First-principles data

Compound & Symmetry & Method & Cell volume per atom [Å³ per atom] \\
\hline
GdInOSe2 & P4/nmm & PBE+U & 22.2 \\